DFT results

formula, system, functional, remark, result
Si(100)-2×1 saturated with one OH and one H per dimer (OH groups aligned on one side of the row), "band of the Si-O stretch of OH bonded to Si (one mode per cell) at the reacting site after the step O-H* + Hf(NEtMe)4 → O-Hf(NEtMe)3* + HNEtMe, A_cell = 1.2 nm²", r²SCAN+rVV10, the product may have lower forms, mean length of the stretching bonds 1.651 Å; Cartesian force constant between the bond's two atoms (along the bond) 24.4 eV/Å²
α-cristobalite SiO2(101) with 4.9 single silanols per nm², "band of the C-H stretch of CH bonded to two C and Ru (4 modes per cell) at the reacting site after the step O-H* + Ru(EtCp)(dmpd) → O-Ru(EtCp)* + Hdmpd (dmpd = 2,4-dimethylpentadienyl), 1.6 nm² cell", rev-vdW-DF2, the product may have lower forms, mean length of the stretching bonds 1.091 Å